{"formula": "K1 P2 Sb1 Se6", "sg": "P21", "xc": "r2SCAN+rVV10", "lowest optical vibration at Γ [cm⁻¹]": 41, "highest vibration at Γ, with the longitudinal shift [cm⁻¹]": 529, "mean frequency of the polar vibrations [cm⁻¹]": 83}
{"formula": "Cu2 Mo1 Se4", "sg": "I-42m", "xc": "r2SCAN+rVV10", "formation energy [eV/atom]": -0.39}
{"formula": "Ti2ZnAl", "sg": "P4/mmm", "xc": "r2SCAN", "logarithmic mean energy of the phonons that couple in r2SCAN [meV]": 20.2, "London penetration depth without defects in r2SCAN [nm]": 56, "coherence length without defects in r2SCAN [nm]": 1094, "product of λ and the phonons' mean square energy in r2SCAN [meV²]": 234}
{"formula": "Ba1 Ta3 Te3", "sg": "P63/m", "xc": "PBE", "formation energy [eV/atom]": -0.59}
{"formula": "Au1 Cs1 O1", "sg": "I4/mmm", "xc": "DD-r2SCANH with spin-orbit coupling", "calculated band gap [eV]": 3.35}
{"formula": "Cs1 P2 Pd2", "sg": "P4/mmm", "xc": "r2SCAN", "net magnetic moment [μB/atom]": 0.00}
{"formula": "Cu1 H3 Rh2", "sg": "Immm", "xc": "a learned potential, which relaxed it where DFT didn't", "volume, as a learned potential alone relaxes it [Å³ per atom]": 7.84, "formation energy, as a learned potential alone relaxes it [eV per atom]": 0.058, "energy above rivals, as a learned potential alone relaxes it [meV per atom]": 67}
{"formula": "AgAlSiTe4", "sg": "Pc", "xc": "r2SCAN", "net magnetic moment [μB/atom]": 0.00}
{"formula": "Al1 Ca2 Ir1", "sg": "R3m", "xc": "r2SCAN", "density [g/cm³]": 4.31, "energy above competing phases [meV/atom]": 38, "cohesive energy [eV/atom]": 4.25, "states at Fermi level [per eV per atom]": 0.61}
{"formula": "zirconium diiodide", "sg": "Pmn21", "xc": "r2SCAN, averaged at 300 K", "mean hole mass [mₑ]": 0.83}
{"formula": "Ca2 Ge1 Pd2", "sg": "Fdd2", "xc": "r2SCAN", "volume [Å³/atom]": 21.4}
{"formula": "calcium metaniobate", "sg": "P-3", "xc": "HSE06", "electronic permittivity": 3.87, "lowest optical vibration at Γ [cm⁻¹]": 131, "highest vibration at Γ, with the longitudinal shift [cm⁻¹]": 821, "static birefringence": 2.17, "lowest polar vibration [cm⁻¹]": 178}